First-principles data

Ta2NbSi6 (C222), (001) surface, 19.8 Å film by rev-vdW-DF2 → density of states within about 0.2 eV of the Fermi level 0.583 states/eV per atom
CrO3 (Ama2), neutral v_O (site 3 of 3), supercell of 32 atoms by r2SCAN+rVV10 (remark: doubtful) → largest spin moment on one atom 0.673 μB
Si2CGe (P63mc), neutral v_Si (4-fold site), supercell of 32 atoms by WC → density of states within about 0.4 eV of the Fermi level 0.185 states/eV per atom
Au3In2Bi (C2/m), (010) surface, 8.1 Å film by PBE → mean distance to the nearest neighbour 2.931 Å, distance between the film's outermost nuclei 5.609 Å, shortest distance between two atoms 2.772 Å
rhombohedral BiAlO3 (R3c), Ge substituting for Bi, 1 in 8 by PBEsol → substitution energy 1.28 eV
FeMoSi2 (P21) by PBE → net magnetic moment 0.17 μB per atom
Hf2TiGeO8 (P2) by HSE06 → calculated band gap 4.72 eV
InAlSe3 (R3c), neutral v_In, 30-atom host supercell, chemical potentials taken from the elemental phases by PBE (remark: doubtful) → formation energy 3.62 eV
β-tin-type InSb(100), film 11.6 angstroms in thickness by LDA → surface energy 0.57 J/m²
SeS2 (C2) by PBE+D3(BJ) → calculated band gap 1.36 eV
ZnTe (P63mc), neutral v_Zn (site 2 of 2), supercell of 32 atoms by PBEsol (remark: doubtful) → net spin moment of the cell 0.115 μB, largest spin moment on one atom 0.012 μB
TaNbP2(010) (Pc), film 14.1 angstroms in thickness by PBEsol → work function 3.94 eV
HfTiW2O8 (P1) by PBEsol → formation energy -2.55 eV per atom
NbMoN2(11-20) (P63/mmc), film 4.3 angstroms in thickness by MACE-MPA-0 (machine-learned potential) → surface energy 2.24 J/m²
TlGaSSe (P3m1), ultrathin sheet, 2-layer by LDA (remark: doubtful) → electron affinity 4.67 eV
NiFe(001) (Pmma), film 8.6 angstroms in thickness by PBEsol → work function 4.63 eV